First-principles data

compound; case; method; remark; result
4H-SiC; palladium dopant on a silicon site (Pd(Si)), 4H polytype, Si(h) site, q = +2, no phonon-carrier scattering, defect concentration 1×10²⁰ cm⁻³, directionally averaged; HSE06 (partly with r2SCAN force constants) + T-matrix and Boltzmann transport; "the same calculation in r2SCAN missed its lab check on dopants that give free carriers; the defect's scattering is probably a little low; from a small supercell, whose images affect the defect strongly"; "decrease in the lattice contribution to the thermal conductivity at 300 K 64 %; added lattice thermal resistivity Δ(1/κL) at 300 K 3.8 m K/kW"
α-cristobalite SiO2(101) surface with 4.9 single silanol groups per nm²; band of the symmetric C-H stretch of CH3 bonded to Si (3 modes per cell) at the reacting site before the step O-SiMe3* + Sn(NMe2)4 → O-Sn(NMe2)3* + SiMe3(NMe2) (earlier: SiMe3(NMe2) binds at O-H and loses NMe2 as HNMe2), cell area 1.6 nm²; r2SCAN+rVV10; such values missed their lab check in r2SCAN+rVV10; "mean harmonic wavenumber weighted by IR intensity 3008 cm⁻¹; anharmonic wavenumber estimated from a Morse potential 2882 cm⁻¹; harmonic wavenumber ν̃ of the deuterated analogue (D instead of H) 2162 cm⁻¹"
the reaction Ni(CH2CHCH2)Cp(g) + 3 SiH3N(CH3)2(g) → NiSi2(s) + CpH(g) + SiH3CH2CHCH2(g) + 3 HN(CH3)2(g) + H2(g); -; r2SCAN+rVV10//rev-vdW-DF2; this method missed its lab check, putting depositions too far uphill; "ΔE_rxn (electronic) -1.40 eV; reaction Gibbs energy at 200 °C with all gaseous species at partial pressures of 1 bar -2.38 eV; reaction Gibbs energy at 300 °C with all gaseous species at partial pressures of 1 bar -2.63 eV; reaction Gibbs energy at 400 °C with all gaseous species at partial pressures of 1 bar -2.87 eV"
SiH4 adsorbed on F-precovered Ir(211) with 14.6 F atoms per nm²; surface cell area 1.09 nm²; RPBE//rev-vdW-DF2; "the same calculation in rev-vdW-DF2 missed its lab check on clean surfaces; the layer rearranges into a lower form than its reference; it may split as it lands"; ΔE_ads (negative for stable adsorption) 0.22 eV
corundum (Al2O3); chlorine dopant on an oxygen site next to an oxygen interstitial (Cl(O)–O(i)), charge 0, spin 1/2, about C1 symmetry, nucleus: Cl with 4 Al at 2.16 to 2.31 Å, part of the defect, 3.12 Å from the atom with the most spin; PBEsol on HSE06 geometries; this charge is never the stable one; "³⁵Cl NQCC 13.1 MHz; site spin magnetisation (Voronoi-cell integration) -0.002 electrons"
gaseous LuCl2; name: lutetium dichloride; G0W0@ωB97X-D3(BJ)//ωB97X-D3(BJ); not checked against measurements; "BE of occupied level 1 (levels counted from the highest, degeneracies grouped) 7.3 eV; BE of occupied level 2 (levels counted from the highest, degeneracies grouped) 11.6 eV; BE of occupied level 3 (levels counted from the highest, degeneracies grouped) 11.8 eV; BE of occupied level 4 (levels counted from the highest, degeneracies grouped) 12.2 eV; BE of occupied level 5 (levels counted from the highest, degeneracies grouped) 13.0 eV; BE of occupied level 6 (levels counted from the highest, degeneracies grouped) 17.3 eV"
hydrogen-terminated germanium (111) with one Ge-H bond per top-layer atom; etch step (*Ge)SiH3 + H2O(g) → *GeH + SiH3(OH)(g) (H2O breaking the last Si-Ge back bond), 1.25 nm² surface cell; transition-state theory on HSE06-D3(BJ)//r2SCAN+rVV10 with a ωB97M-V cluster correction; r2SCAN+rVV10 missed its lab check on barriers; "log10 of the reaction rate per free site in s⁻¹ from the gas phase at 1 Torr and 25 °C -19.5; log10 of the reaction rate per free site in s⁻¹ from the gas phase at 1 Torr and 250 °C -10.6; log10 of the reaction rate per free site in s⁻¹ from the gas phase at 1 Torr and 600 °C -5.8"
reaction Al(CH3)2Cl* → Al(CH3)Cl* + CH3* on Al-terminated RuAl(100) precovered with 2.5 acac per nm²; 1.61 nm² cell, acac: acetylacetonate; RPBE//rev-vdW-DF2; the saddle has no imaginary mode on a rigid slab; activation barrier relative to the adsorbed reactant 1.18 eV